{"compound": "GeO₄Zr", "space_group": "P2₁/c", "system": "(010) surface, 9.3 Å film", "method": "r²SCAN+rVV10", "VBM depth below vacuum [eV]": 7.93}